We ran r2SCAN on Zr at the Σ17 (410)[001] symmetric tilt grain boundary in fcc Cu (substituting for Cu 2.2 Å from the boundary plane, one solute atom per 0.79 nm²) (remark: this method missed its lab check) and found that its E_seg vs. substitutional solute in bulk Cu (E_seg < 0: segregation favored) is -0.34 eV.